Calculated properties

| formula | symmetry | theory | remark | calculated energy band gap [eV] |
|---|---|---|---|---|
| Sb2GaP2As | Cm | r2SCAN+rVV10 | doubtful: the gap is so narrow that the bands may be crossed or inverted | 0.11 |